DFT (r2SCAN) gives a Zn atom (neighbours O at 2.05, 2.09, 2.09 and 2.21 Å; H at 1.89 Å; nearest metal Ga at 2.90 Å; 1.7 Å from the defect) at an O vacancy holding one H (charge 0; as H on metal; the missing O was bonded to 1 Ga and 2 Zn; nearest metals Zn at 1.7 Å, Ga at 1.8 Å, Zn at 2.1 Å, Zn at 3.1 Å and Zn at 3.2 Å) in amorphous 1:1:4 indium-gallium-zinc oxide (remark: a learned potential made the glass; it may ionize in a larger cell; this form is never the stable one in HSE06) a net s spin on the atom (in its PAW sphere) of 0.005 electrons, a net p spin on the atom (in its PAW sphere) of 0.011 electrons and a net d spin on the atom (in its PAW sphere) of 0.018 electrons.

rev-vdW-DF2//r2SCAN+rVV10 gives the ligand transfer F* + BF2Cl → Cl* + BF3, which hands Cl to a top Li atom (originally bonded to 5 F) on (100)-oriented LiF surface (A = 1.18 nm² per surface cell) (remark: not checked against measurements; the product has a lower form) a reaction energy (from the separated reactants to the separated products) of 1.24 eV and a desorption energy of the gaseous product of 0.73 eV.

r2SCAN-D4//ωB97X-D3(BJ) gives the gas-phase ligand-exchange reaction ReF₆ + BCl₃ → ReClF₅ + BCl₂F (remark: not checked against measurements; strong spin-orbit coupling is left out) a reaction enthalpy at 298 K of -53.5 kJ/mol.

rev-vdW-DF2//r2SCAN+rVV10 gives the etch step (*O)SiF3 + HF(g) + NH3(g) → *OH + NH3(g) + SiF4(g) (HF breaking the last Si-O back bond, with NH3 as the proton's relay; once the site has reacted with 2 HF) on amorphous SiO2 with 4.1 F per nm² (at the Si that starts bonded to F at 1.56, F at 1.57, F at 1.57 and O at 1.60 Å, whose 1.60 Å bond breaks, 1.45 nm² cell) (remark: r2SCAN+rVV10 missed its lab check on barriers; a barrierless path may exist; a higher saddle may lie on the way; a proton is already shared or passed in the adsorbed state; one patch of a glass that a learned potential made; one site of one small amorphous model; the saddle covers only a later part of the step; the surface is metastable, as it has a lower form) an activation barrier (from the adsorbed state) of 0.74 eV and an overall barrier (largest rise from any state to a later one, desorption included) of 1.34 eV.